Calculated properties

LAK on r2SCAN geometries gives c-BN:S (F-43m) with S_N on 3.12% of N sites, 2.7×10²¹ cm⁻³ (neutral dopants on a regular lattice, r2SCAN cell of the dopant-free crystal, SOC off) (remark: not checked against measurements) a mean position above E_v of the S d level in the conduction band of 7.37 eV, a bottom of the S d level in the conduction band, measured from the valence band maximum of 7.15 eV, a high-energy edge of the sulfur d level in the conduction band, measured from the top of the valence band of 7.55 eV, a S d-level filling in the conduction band of 0.0 % and a proportion of the sulfur d level in the conduction band residing on sulfur of 29 %.